Simulation summary

1. Rb2Cs2Se3S3 (space group Cm), (010) surface, 8.0 Å film: PBE mean distance to the nearest neighbour 2.710 Å, distance between the film's outermost nuclei 7.490 Å, shortest distance between two atoms 2.082 Å
2. (100)-oriented SnHfO4 surface (space group Cmmm), slab thickness = 10.2 Å: PBEsol ionization potential 7.31 eV
3. M'-TaYO4, neutral tantalum on the yttrium site, 24-atom cell, chemical potentials of the pure elements: PBE (remark: doubtful) formation energy 5.75 eV
4. (11-20)-oriented NbNaO3 surface (space group R3c), slab thickness = 11.0 Å: HSE06@PBE ionization potential 7.67 eV
5. Ti5HfN6 (space group P2/m), tungsten on the titanium site (site 3 of 3), with 10% tungsten: PBEsol density of states within about 0.4 eV of the Fermi level 0.389 states/eV per atom
6. (110)-oriented AlAs surface, slab thickness = 6.1 Å: PBE+D3(BJ) surface energy 1.00 J/m2
7. Ga3ScC3 (space group P63/mmc): PBE lattice constant a 3.391 Å, lattice constant c 17.33 Å
8. TaVRu2 (space group P4/mmm), (110) surface, 8.3 Å film: r2SCAN surface energy 2.85 J/m2
9. SnGeSi2O8 (space group C2): PBE mean distance from Sn to its 4 nearest neighbours 1.952 Å
10. (010)-oriented MnCd2S3 surface (space group Imm2), slab thickness = 18.1 Å: PBE (remark: doubtful: it includes the strain energy of another functional's geometry) surface energy 0.37 J/m2
11. NiCo2Si6 (space group P-3m1), zinc on the silicon site (next to 4 Co), 1 of 24 replaced: PBE lattice constant a 3.800 Å, lattice constant c 9.380 Å, mean distance from the doped site to its 4 nearest neighbours 2.431 Å, change in volume per atom 0.813 %
12. CdSiAs2 (space group R3m), neutral cadmium monovacancy, 28-atom cell, chemical potentials of the pure elements: PBE+D3 formation energy 0.49 eV
13. WVZrC2 (space group R3m): PBEsol density of states within about 0.2 eV of the Fermi level 0.335 states/eV per atom
14. 2H-MoSe2 (space group P63/mmc), neutral Li interstitial, 24-atom cell: GFN1-xTB (tight binding) theoretical widest gap near the Fermi level 0.640 eV, theoretical gap between filled and empty levels 0.000 eV [measured: MoSe2 (P63/mmc): band gap = 1.1 eV (n-type)]
15. Al4CdZnO8 (space group F-43m), neutral aluminum monovacancy, supercell size: 28 atoms: PBE mean outward shift of the defect site's first shell of neighbours 0.233 Å, largest shift of a host atom 0.302 Å
16. Cd6S5Se (space group P-3m1), arsenic on the sulfur site (site 2 of 3), 1 of 15 replaced: PBEsol substitution energy 1.96 eV